We ran HSE06 on r²SCAN geometries on a Ga atom (bonded to 4 O; 3.34 Å from the defect) at interstitial H (charge -1; as a hydroxyl; nearest metals Ga at 2.5 Å, Ga at 2.7 Å, Ga at 3.1 Å, Ga at 3.3 Å and Ga at 3.3 Å) in amorphous Ga-Zn oxide (Ga:Zn = 2:1) (remark: such values missed their lab check; a learned potential made the glass; metals trap two of the electrons; includes a lasting rearrangement of the glass) and found that its quadrupole coupling C_Q of ⁷¹Ga is 14.8 MHz.
We ran LAK on r²SCAN geometries on a Ga atom (bonded to 5 O; to 4 O without the defect; 3.97 Å from the defect) at an O vacancy (charge 0; the missing O was bonded to 3 Ga; nearest metals Ga at 1.6 Å, Ga at 1.7 Å, Ga at 2.3 Å, Ga at 3.2 Å and Ga at 3.3 Å) in a-Ga-Zn-O (cation ratio Ga:Zn = 5:1) (remark: such values missed their lab check; a learned potential made the glass; includes a lasting rearrangement of the glass) and found that its quadrupole coupling C_Q of ⁷¹Ga is -14.7 MHz.
When a Ga atom (bonded to 5 O; 3.95 Å from the defect) at interstitial H (charge +1; as a hydroxyl; nearest metals Zn at 2.4 Å, Ga at 2.5 Å, Ga at 2.5 Å, In at 2.7 Å and In at 2.8 Å) in amorphous indium gallium zinc oxide with an atomic ratio of In:Ga:Zn = 1:4:1 is calculated with LAK on r²SCAN geometries (remark: such values missed their lab check; a learned potential made the glass), the quadrupole coupling C_Q of ⁷¹Ga is 23.3 MHz.
When a Ga atom (bonded to 4 O; 2.43 Å from the defect) at an O vacancy holding two H (charge +2; as one H on metal and a hydroxyl; the missing O was bonded to 3 Ga; nearest metals Ga at 1.8 Å, Ga at 1.9 Å, Ga at 2.3 Å, Ga at 3.0 Å and Ga at 3.7 Å) in amorphous Ga2O3 is calculated with HSE06 on r²SCAN geometries (remark: such values missed their lab check; a learned potential made the glass), the quadrupole coupling C_Q of ⁷¹Ga is -20.9 MHz.